First-principles data

orthorhombic MgSrSi (Pnma); GW (G₀W₀@HSE06); calculated E$_{gap}$ 0.49 eV
ThHg2Cd (Fm-3m); r2SCAN; calculated E$_{gap}$ 0.00 eV